At the r2SCAN level, Rh4SiAs3 (Pm) shows an energy of formation of -0.6 eV per atom.
According to r2SCAN+U+rVV10, MoI3 (P6_3/mcm) has an energy of formation of -0.5 eV per atom. Measurements on MoI3 (phase not stated) find a formation enthalpy of -113 kJ/mol.
At the r2SCAN+U level, BiMnO3 (Cc) shows an energy of formation of -1.7 eV per atom.
According to r2SCAN, BiAlTeO6 (P-31c) has an energy of formation of -1.8 eV per atom.
At the r2SCAN+rVV10 level, C28H36N2 (P-1) shows an energy of formation of -0.1 eV per atom.
At the r2SCAN level, Ba3Rh3Sn (Cmcm) shows an energy of formation of -0.4 eV per atom.
At the r2SCAN+rVV10 level, Sc6BiSb2Te3 (C2/m) shows an energy of formation of -1.2 eV per atom.
At the r2SCAN level, Ca2Cu4AgGa3 (P-4m2) shows an energy of formation of -0.3 eV per atom.